Calculated properties

amorphous Ge20As5Te30S45 (at.%) was studied in r²SCAN with HSE06's shift (remark: a learned potential made the glass), where its refractive index at 1550 nm equals 2.778.
Within r²SCAN with HSE06's shift, amorphous Ge32Te50Se13S5 (at.%) (remark: a learned potential made the glass) is found to have a refractive index at 1550 nm of 3.874.
Within r²SCAN with HSE06's shift, amorphous Sb50As20Te18S12 (remark: a learned potential made the glass) is found to have a refractive index at 1550 nm of 5.369.
amorphous Ge25Sb20Te16Se39 (at.%) was studied in r²SCAN with HSE06's shift (remark: a learned potential made the glass), where its refractive index at 1550 nm equals 3.763.
Within r²SCAN with HSE06's shift, amorphous Ge50Te30As20 (remark: a learned potential made the glass) is found to have a refractive index at 1550 nm of 4.896.
amorphous Sb50S30Ge20 was studied in r²SCAN with HSE06's shift (remark: a learned potential made the glass), where its refractive index at 1550 nm equals 4.634.
amorphous As5Te45Se50 (at.%) was studied in r²SCAN with HSE06's shift (remark: a learned potential made the glass), where its refractive index at 1550 nm equals 4.090.
amorphous Ge40Se12S48 (at.%) was studied in r²SCAN with HSE06's shift (remark: a learned potential made the glass), where its refractive index at 1550 nm equals 2.508.